r²SCAN run on Au1 O2 Sc1 (space group #194) finished: depth of the electron polaron state below the conduction band minimum = 0.71 eV, energy gain on self-trapping of an excess electron = 0.03 eV, energy level below the CBM of an electron self-trapped on Au = 0.71 eV
GGA-PBEsol run on In4 Mg6 Sr1 (space group #187) finished: formation energy from the elements = -0.19 eV per atom